DFT results

Calculations on cubic CaVO3 (space group Pm-3m) with GGA-PBE (remark: doubtful) yield a magnetic moment of 0.00 Bohr magnetons per atom. Calculations on rhodochrosite (MnCO3) (space group R-3c) ((10-10) in-plane biaxial strain of -1.5%) with GGA-PBE yield a magnetic moment of 0.00 Bohr magnetons per atom. Calculations on cubic MoFe2Al (space group Fm-3m) with GGA-PBEsol (remark: not the ground state) yield a magnetic moment of 0.20 Bohr magnetons per atom. With GGA-PBE, we obtain for NiAgPt2 (space group P4/mmm) a magnetic moment of 0.26 Bohr magnetons per atom. Calculations on Fe6Co5Ni (space group Cmmm) with r²SCAN yield a magnetic moment of 2.34 Bohr magnetons per atom. With GGA-PBEsol, we obtain for tetragonal SbVO4 (space group I-4m2) (remark: not the ground state) a magnetic moment of 0.31 Bohr magnetons per atom. With LDA, we obtain for rhombohedral CrMoC2 (space group R-3m) (+2% equibiaxial strain in (0001), other strain components zero) a magnetic moment of 0.45 Bohr magnetons per atom. With GGA-PBE, we obtain for tetragonal Mn3CuN (space group P-4m2) a magnetic moment of 0.00 Bohr magnetons per atom.